| Crystal | Space group | Case | Theory | Remark | Result |
|---|---|---|---|---|---|
| amorphous In2O3 (a-In2O3) | - | O atom (bonded to 3 In; 2.85 Å from the defect) at an O vacancy holding one H (charge +1; as H on metal; the missing O was bonded to 3 In; nearest metals In at 2.0 Å, In at 2.2 Å, In at 2.5 Å, In at 3.2 Å and In at 3.7 Å) | LAK on r2SCAN geometries | such values missed their lab check; a learned potential made the glass | ¹⁷O C_Q 3.91 MHz |
| H + N system (two neutral atoms in free space) | - | lowest-energy electronic solution found, classical scattering integral over the repulsive part of the pair potential, energy as ECM | scalar-relativistic Hartree-Fock | not checked against measurements | momentum-transfer cross section at 100 eV 0.385 Å²; momentum-transfer cross section at 300 eV 0.144 Å²; momentum-transfer cross section at 1000 eV 0.0335 Å² |
| polar orthorhombic (Pca21) Hf0.5Zr0.5O2 with Mg on 6.25% of the cation sites and compensating vacancies on 3.12% of the O sites | - | (111) film at 0% biaxial strain, one quasi-random Hf15Zr15Mg2O62 cell, single domain, axis 1 the long one and 3 along the polarization as counted from fluorite | PBEsol | not checked against measurements | d33,f along the film normal -0.60 pm/V |
| a-InZnO (In:Zn = 1:5) | - | pristine structure from quench run 1 | HSE06 ΔSCF on r2SCAN geometries | such values missed their lab check; a learned potential made the glass | change in the mean O 1s − In 3d binding energy difference relative to crystalline In2O3 -0.09 eV; change in the mean O 1s − Zn 2p binding energy difference relative to crystalline ZnO -0.35 eV |
| pristine Cu(111) | - | reaction HfCp(NMe2)3 → C11H22HfN3* + H* (by C-H scission; HfCp(NMe2)3 = (cyclopentadienyl)tris(dimethylamido)hafnium) at a full inhibitor layer of 1,3-dimethylimidazol-2-ylidene (bound by IMe → C5H7N2* + ½ H2; 3.4 per nm²), cell footprint 1.48 nm² | rev-vdW-DF2//r2SCAN+rVV10 | not checked against measurements; a product has no bond to the surface, and might desorb; the inhibitors move aside, over an unknown barrier | E(adsorbed products) − E(separated reactants) 0.79 eV |
| tetragonal ordered Ge0.25Si0.75 | P-4m2, no. 115 | Si-site Sb, ordered alloy, 2g site coordinated by 2 Si and 2 Ge, mean distance 2.38 Å | HSE06 + a hydrogenic model with r2SCAN's band mass | this method missed its lab check | ε(+1/0) − Ev 0.90 eV; Ec − ε(+1/0) 0.03 eV |
| Cl/Si(001)-(2×1) | - | band of the Ge-Cl stretch of Cl bonded to Ge (one mode per cell) at the reacting site before the step H(g) + Cl* → HCl(g) (at a surface Ge atom next to Si), cell covering 2.4 square nanometres | r2SCAN+rVV10 | not checked against measurements; this method's intensities are noisy on Si and Ge, and weak ones by twofold or more | IIR per cell (E ⊥ surface) 8.2 km/mol |
| Cl⁻ + HfCl2(NC4H8) dissociation channel of isolated HfCl3(NC4H8)⁻ | - | ligand: pyrrolidino | ωB97M-V//ωB97X-D3(BJ) | not checked against measurements | energy of dissociation at 0 K 2.34 eV |
| amorphous SiOₓ with x = 1.5 (modelled as Si44O66) | - | one H2O molecule | transition-state theory on r2SCAN+rVV10 | not checked against measurements; the glass is a bond-switching model; may hold only below about 10^2 Pa; uncertain by an order of magnitude or more; a real film may be far more permeable | log10 of the permeation coefficient in mol/(m·s·Pa) (low-pressure limit, 25 °C, median of 5 cells) -21.1 |
| wurtzite zinc oxide | - | O vacancy defect adjacent to Zn-site Cu, charge +2, spin 1/2, about Cs symmetry, nucleus: Zn with 4 O at 1.96 to 2.02 Å, 3.09 Å from the atom with the most spin, mean of 2 alike | HSE06 | the isotropic part lacks core polarization | ⁶⁷Zn isotropic hyperfine interaction A_iso -1.93 MHz; ⁶⁷Zn dipolar hyperfine coupling T (A∥ = a_iso + 2T) -0.22 MHz |
| Langmuir–Hinshelwood step cyclo[C(CH2CH3)(O)CCHCHCHCH](a) + O(a) → cyclo[C(CH2CH3)(O)CCCHCHCH](a) + OH(a) over Mo(321) | - | - | harmonic transition-state theory on RPBE//rev-vdW-DF2 | - | 200 °C forward rate constant per site at unit coverages, log10(k/s⁻¹) 1.4; 300 °C forward rate constant per site at unit coverages, log10(k/s⁻¹) 3.6; 400 °C forward rate constant per site at unit coverages, log10(k/s⁻¹) 5.1; lg(k_rev/s⁻¹) at 300 °C, site-normalised, unit coverages 1.5 |
| TiSi | Pnma | free-standing 0.56 nm diameter [010] nanowire, 6 atoms per repeat, as Ti3Si3 | PBEsol on rescaled r2SCAN geometries | - | g(EF), electronic density of states per atom at the Fermi level 0.911 states/(eV atom) |
| gas-phase dissociative electron attachment e⁻ + SnMe3Et → SnMe3⁻ + C2H5 | - | - | ωB97M-V//ωB97X-D3(BJ) | not checked against measurements | 0 K thermochemical limit for the reaction 1.23 eV |
| an O vacancy in amorphous InGaZnO4 of low density (5.24 g/cm³) | - | mean over samples | r2SCAN + transition-state theory | a learned potential made the glass; not checked against measurements | lg(D / cm² s⁻¹) at 100 °C for q = +2 -22.3; lg(D / cm² s⁻¹) at 200 °C for q = +2 -17.8; lg(D / cm² s⁻¹) at 300 °C for q = +2 -14.9; lg(D / cm² s⁻¹) at 400 °C for q = +2 -12.9 |
| amorphous In-Ga-Zn oxide (In:Ga:Zn = 2:1:2) | - | In atom (bonded to 6 O; 3.63 Å from the defect) at interstitial H (charge -1; as H on metal; nearest metals Ga at 1.6 Å, Ga at 2.1 Å, Zn at 2.9 Å, Ga at 3.2 Å and Ga at 3.2 Å) | r2SCAN | such values missed their lab check, which had only other elements; a learned potential made the glass; usually not the lowest form at this charge | quadrupole coupling constant C_Q of ¹¹⁵In -109 MHz; electric-field-gradient (EFG) asymmetry η 0.74 |
| bare CoSi2(111), ending in a Si-Co-Si trilayer | - | C atom (bonded to H, 2 C and Zr; one of 5 alike) of intact adsorbed ZrCp(NMe2)3, coverage 0.91 per nm² | PBEsol ΔSCF on r2SCAN+rVV10 geometries | its lab check passed, but had no case like this; the hole is probably overscreened in this small cell; a charge-transfer final state, so the main line may lie higher | EB(C 1s) (EF = 0, calibrated to one experimental line) 285.10 eV |
| vacancy-compensated Ca-doped Pca2₁ Hf0.5Zr0.5O2, Ca on 3.12% of cation sites and vacancies on 1.56% of O sites | - | polar-phase (001) in-plane lattice, ε∥ = -3%, this phase in its lowest-energy epitaxial orientation, single quasirandom Zr16Hf15CaO63 supercell | r2SCAN+rVV10 | - | ECN(O) 3.4; mean bond length around O 2.127 Å |
| amorphous WO3 with 4.1 OH per nm² (a model of tungsten's native oxide), carrying the product of O-H* + MoO2Cl2 → O-MoO2Cl* + HCl | - | H2 adsorbed, 1.46 nm² supercell, gas pressure 10 Pa | transition-state theory on optB88-vdW//r2SCAN+rVV10 | not checked against measurements; one patch of a glass that a learned potential made; the precursor's own reaction is doubtful | log₁₀ of the equilibrium fractional surface coverage of the undissociated molecule at 250 °C, reactions excluded -7.0 |
| pristine Co(0001) | - | reaction [C2H5O]* + Hf(NMe2)4 → NMe2* + [C2H5O]Hf(NMe2)3 (Hf(NMe2)4 = tetrakis(dimethylamido)hafnium) at a full inhibitor layer of ethanol (bound by EtOH → C2H5O* + ½ H2; 5.4 per nm²), cell footprint 1.47 nm² | rev-vdW-DF2//r2SCAN+rVV10 | not checked against measurements; an unconfirmed saddle | ETS − E(separated reactants) 1.77 eV; activation barrier relative to the adsorbed state 2.35 eV |
| gaseous Ni(dmamp)2 | - | name: bis(1-dimethylamino-2-methyl-2-propoxo)nickel | r2SCAN-D4//ωB97X-D3(BJ) | - | singlet–triplet electronic energy gap (ET − ES) 0.26 eV |
| an isolated pair of neutral As and Au atoms | - | lowest electronic state found, classical scattering by the repulsive part of the potential, by centre-of-mass energy | scalar-relativistic PBE0 | not checked against measurements | momentum-transfer cross section at 100 eV 4.79 Å²; momentum-transfer cross section at 300 eV 3.17 Å²; momentum-transfer cross section at 1000 eV 1.79 Å²; momentum-transfer cross section at 3000 eV 0.994 Å² |
| the aqueous cleavage of the Si-O bond of Si(OSiH3)(CH3)2-OSiH3 (a cluster model of a low-k organosilicate) by water (helped by H3PO4) | - | 3 further explicit waters, etchant at 1 mol/L, direct path with no adduct | r2SCAN-D4/SMD//B3LYP-D4 | this method missed its lab check | Gibbs energy change ΔG for forming the prereaction complex from the separated reactants at 25 °C 22.4 kJ mol⁻¹; Gibbs free energy of the transition state (Si–O formation, Si–O cleavage and 4 H transfers) relative to the separated reactants at 25 °C 99.9 kJ mol⁻¹; Gibbs free energy of the product complex relative to the separated reactants at 25 °C 33.5 kJ mol⁻¹ |
| the reaction IrF6* + H* → IrF5* + HF* on Ir(211) | - | - | RPBE//rev-vdW-DF2 | only an estimate, as no saddle converged | transition-state energy relative to the separately adsorbed reactants 1.34 eV |
| SiBrI3* → SiI3* + Br* on the Si-terminated tetragonal WSi2(112) surface | - | - | harmonic transition-state theory on optB88-vdW//rev-vdW-DF2 | the same calculation in rev-vdW-DF2 missed its lab check on barriers; an adsorbate has partly split; the barrier may be far too high, as the path may not begin at the reactant's lowest pose; the saddle is mainly another motion than the bond's breaking; further bonds break past the saddle | log10 of the rate constant of the forward reaction in s⁻¹ at 200 °C 2.7; log10 of the rate constant of the forward reaction in s⁻¹ at 300 °C 4.3; log10 of the rate constant of the forward reaction in s⁻¹ at 400 °C 5.5 |